B substituting for the C atom at a dangling-bond site (three Si back bonds) near the interface between SiO₂ and the polar faces of 4H-SiC, distance from interface 2 1.0 Å, within 4H-SiC, (0001̄) C-face in contact with SiO₂ | HSE06 hybrid DFT (remark: one site in one model; this method missed its lab check) | A_iso(11B) of the atom with the highest spin population, q = +1 7.0 MHz
V_N near the h-BN/1L-WSe₂ interface, 5.1 Å into the h-BN from interface 1, at a site bonded to 3 B | HSE06+D3(BJ) (remark: one site in one model; this method missed its lab check) | A_iso(11B) of the atom with the highest spin population, q = 0 244.3 MHz